ordered Ba0.5Ca0.5TiO3 (Amm2) by DFT-r2SCAN => energy of formation -3.40 eV per atom
CaTi2O4 (Pmmn) by r2SCAN+U => electron density of states mass 5.7 m_e, effective density of conduction states at 300 K 3.4e+20 per cm³, distance to the next conduction band of its spin 0.00 eV, hole mass 6.3 m_e, hole density of states mass 17 m_e, effective density of valence states at 300 K 1.7e+21 per cm³
Ba3Ge2Te6 (I4/mmm) by r2SCAN+rVV10 => electrons per atom (filled shells, Ba 5p) 6.0, band centre from the Fermi level (filled shells, Ba 5p) -13.69 eV, electrons per atom (filled shells, Ge 4s) 1.6, band centre from the Fermi level (filled shells, Ge 4s) -8.51 eV, electrons per atom (filled shells, Ge 4p) 2.4, electrons per atom (filled shells, Te 5s) 1.8
Hf4Ti2C3S3 (C2/c) by DFT-r2SCAN => states at Fermi level with spin-orbit coupling 0.19 per eV per atom, cohesive energy with spin-orbit coupling 6.87 eV/atom
Cu7Mn11O24 (P1) by DFT-HSE06 => calculated band gap 0.69 eV
Zr2Fe2Al (Cmmm) by r2SCAN+SOC => magnetic anisotropy constant 1.26 MJ/m³, magnetic anisotropy energy 0.34 meV per magnetic atom, magnetic anisotropy field 7.3 T, magnetic hardness parameter 2.89, bound on the energy product 38 kJ/m³, spin magnetisation 0.44 T
CaBi2MnO6 (R3) by r2SCAN+U => hole mass (in the ab plane) 8.8 m_e, hole mass (along c) 4.0 m_e
Sc6Co2Te (Immm) by DFT-r2SCAN => states at the Fermi level 0.68 per eV per atom